Computed values

formula, system, theory, remark, mean nearest-neighbour distance of phosphorus [Å], length of the shortest bond to phosphorus [Å], longest first-neighbour distance around the phosphorus atom [Å], distance of P from the ideal lattice position [Å], mean nearest-neighbour distance at the substitution site in the pristine host [Å]
rhombohedral InGaZnO4 (R3m) with P substituting for 11.1% of the Zn (1.4×10²¹ dopants per cm³), "crystal with Ga and Zn in separate layers, periodic array of neutral dopants, at the undoped r2SCAN lattice, site symmetry m", r2SCAN meta-GGA, "not checked against measurements; the cell's shape limits the site symmetry; the host is distorted throughout the cell; another form is close in energy, and other methods may prefer it", 1.966, 1.644, 2.909, 0.18, 1.987